{"formula": "W3MoS7Te", "sg": "P3m1", "case": "Bi substituting for Te, 1 in 4", "xc": "r2SCAN+D3(BJ)", "lattice constant a [Å]": 3.201, "lattice constant c [Å]": 25.36, "mean distance from the doped site to its 3 nearest neighbours [Å]": 2.898, "change in volume per atom [%]": -0.036}
{"formula": "Y2Ga3Al3", "sg": "R-3m", "xc": "MS0", "density of states within about 0.4 eV of the Fermi level [states/eV per atom]": 0.341}
{"formula": "Ti₄NbNi₃Ge₄", "sg": "Pm", "case": "neutral vacancy on the nickel sublattice (3-fold site), 24-atom simulation cell", "xc": "r2SCAN", "mean outward shift of the defect site's first shell of neighbours [Å]": 0.000, "largest shift of a host atom [Å]": 0.101}
{"formula": "PbSnSe2", "sg": "R-3m", "case": "(11-20) surface, 8.5 Å film", "xc": "LDA", "remark": "doubtful: it includes the strain energy of another functional's geometry", "surface energy [J/m2]": 0.4}
{"formula": "PdNi₄Cu₄(1 1 0) slab", "sg": "I4/mmm", "case": "10.7 Å thick", "xc": "r2SCAN+rVV10", "net moment [μB/atom]": 0.3}
{"formula": "ordered Cr₂In₀.₅Al₀.₅C(112̄0) slab", "sg": "P6̄m2", "case": "5.7 Å thick", "xc": "r2SCAN", "remark": "doubtful: it includes the strain energy of another functional's geometry", "surface energy [J/m2]": 1.8}
{"formula": "Ti2WNi", "sg": "P4/mmm", "xc": "r2SCAN+rVV10", "density of states within about 0.2 eV of the Fermi level [states/eV per atom]": 0.873, "mean Fermi velocity [10⁵ m/s]": 3.387}
{"formula": "Fr2TaSCl5", "sg": "I4mm", "case": "Se substituting for Cl (site 1 of 2), 1 in 20", "xc": "HSE06", "calculated gap between filled and empty levels [eV]": 1.504, "net spin moment of the cell [μB]": 1, "largest spin moment on one atom [μB]": 0.525}
{"formula": "TaMoS4", "sg": "Pmma", "xc": "vdW-DF3-opt2", "remark": "doubtful: it includes the strain energy of another functional's geometry", "energy of formation [eV/atom]": -1.1}
{"formula": "Zr₅Pb₃", "sg": "P6₃/mcm", "xc": "r2SCAN", "lattice constant a [Å]": 8.624, "lattice constant c [Å]": 5.872, "experiment": "a = 8.53 Å (Mn5Si3 type)"}
{"formula": "Hf₂CuGa₂(1 0 0) slab", "sg": "P4/mbm", "case": "12.7 Å thick", "xc": "PBEsol", "surface energy [J/m2]": 2.1}
{"formula": "MnFeBr₄", "sg": "R3̄m", "case": "neutral vacancy on the bromine sublattice (next to 3 Fe), 24-atom simulation cell", "xc": "LDA", "remark": "doubtful: the cell, or its vacuum, may be too small for this result", "density of states within about 0.4 eV of the Fermi level [states/eV per atom]": 0.335}